First-principles data

Q: What does transition-state theory on r2SCAN+rVV10 give for the reaction C4H11O3Si* + H* → C4H10 + H2O3Si* at a full inhibitor layer of butyltrihydroxysilane (bound by Si(nBu)(OH)3 → SiC4H11O3* + H*; 2.8 per nm²) on methylated amorphous SiO2 with 2.8 × 10¹⁴ Si-CH3/cm² and 1.4 × 10¹⁴ OH/cm² (SiOCH model) (in-plane cell area 1.45 nm²) (remark: this method missed its lab check on layers' densities and losses; one patch of a glass that a learned potential made; the slab may have a lower form)?
A: The Arrhenius activation energy in the forward direction at 250 °C is 2.40 eV, the logarithmic forward prefactor log10(νf/s⁻¹) at 250 °C is 12.8, the base-10 logarithm of the forward rate constant in s⁻¹ at 250 °C is -10.3 and the log10 of the reverse rate constant in s⁻¹ at 250 °C is -20.2.

Task: estimate the transition-state theory on optB88-vdW//r2SCAN+rVV10 result for the reaction C6H13S* → C6H13* + S* at a full inhibitor layer of hexanethiol (bound by HexSH → C6H13S* + ½ H2; 5.7 per nm²) on clean (0001) facet of Ru (in-plane cell area 1.57 nm²) (remark: r2SCAN+rVV10 missed its lab check on layers' densities and losses).
Answer: Arrhenius activation energy in the forward direction at 250 °C 0.63 eV, base-10 logarithm of the forward rate constant in s⁻¹ at 250 °C 7.2 and log10 of the forward rate per site in s⁻¹ at 250 °C, ignoring the reverse reaction 7.2

Task: estimate the transition-state theory on HSE06-D3(BJ)//r2SCAN+rVV10 result for the reaction C6H13S* + H* → HexSH at a full inhibitor layer of hexanethiol (bound by HexSH + OH* → C6H13S* + H2O; 4.2 per nm²) on amorphous HfO2 with 6.7 OH per nm² (1.19 nm² cell) (remark: r2SCAN+rVV10 missed its lab check on layers' densities and losses; one patch of a glass that a learned potential made).
Answer: Arrhenius activation energy in the forward direction at 250 °C 0.39 eV, base-10 logarithm of the forward rate constant in s⁻¹ at 250 °C 9.2, log10 of the reverse rate constant in s⁻¹ at 250 °C 11.2, EA (Arrhenius) for volatile product desorption at 250 °C 1.03 eV and log10(k_des/s⁻¹) of the gaseous product at 250 °C 8.8

Q: What does transition-state theory on rev-vdW-DF2//r2SCAN+rVV10 give for the reaction C3H4F3S* + H* → CF3C2H4SH at a full inhibitor layer of CF3C2H4SH (bound by CF3C2H4SH + OH* → C3H4SF3* + H2O; 2.7 per nm²) on amorphous Al2O3 film surface with an areal OH density of 7.2/nm² (in-plane cell area 1.11 nm²) (remark: r2SCAN+rVV10 missed its lab check on layers' densities and losses; one patch of a glass that a learned potential made; the slab has a lower form)?
A: The Arrhenius activation energy in the forward direction at 250 °C is 0.09 eV, the base-10 logarithm of the forward rate constant in s⁻¹ at 250 °C is 12.1, the EA (Arrhenius) for volatile product desorption at 250 °C is 0.85 eV and the log10(k_des/s⁻¹) of the gaseous product at 250 °C is 10.3.

Q: What does transition-state theory on optB88-vdW//r2SCAN+rVV10 give for the reaction C3H4F3S* → C3H3F3 + S* + H* at a full inhibitor layer of CF3C2H4SH (bound by CF3C2H4SH + NH2* → C3H4SF3* + NH3; 3.4 per nm²) on amorphous Si3N4 with 4.3 NH2 and 4.3 NH per nm² (1.16 nm² cell) (remark: r2SCAN+rVV10 missed its lab check on layers' densities and losses; its edge-sharing tetrahedra may be unusually reactive; one patch of a glass that a learned potential made; the slab has a lower form)?
A: The Arrhenius activation energy in the forward direction at 250 °C is 1.75 eV, the base-10 logarithm of the forward rate constant in s⁻¹ at 250 °C is -3.9, the log10 of the reverse rate constant in s⁻¹ at 250 °C is 3.9, the EA (Arrhenius) for volatile product desorption at 250 °C is 0.49 eV and the log10(k_des/s⁻¹) of the gaseous product at 250 °C is 11.4.

Task: estimate the transition-state theory on optB88-vdW//r2SCAN+rVV10 result for the reaction C4H7O* → C3H7* + CO* at a full inhibitor layer of butanoic acid (bound by nPrCOOH → C4H7O* + O* + ½ H2; 4.0 per nm²) on clean (110) facet of W (in-plane cell area 1.48 nm²) (remark: r2SCAN+rVV10 missed its lab check on layers' densities and losses).
Answer: Arrhenius activation energy in the forward direction at 250 °C 1.73 eV, base-10 logarithm of the forward rate constant in s⁻¹ at 250 °C -3.6 and log10 of the forward rate per site in s⁻¹ at 250 °C, ignoring the reverse reaction -3.6